Computed values

Task: estimate the RPBE//rev-vdW-DF2 result for the reaction Cu(hfac)(cod)* → Cu(hfac)* + cod* on Al-terminated θ-CuAl2(001) precovered with 1.6 CH3CH(CH2)CH3 per nm² (1.83 nm² cell, cod: 1,5-cyclooctadiene, hfac: hexafluoroacetylacetonate) (remark: the surface itself rearranges; an adsorbed state may be short-lived; it may split as it lands; the layer has a lower arrangement that the search missed; the saddle has no imaginary mode on a rigid slab; the layer rearranges into a lower form than its reference; further bonds break past the saddle).
Answer: E$_a$ from the adsorbed reactant 0.69 eV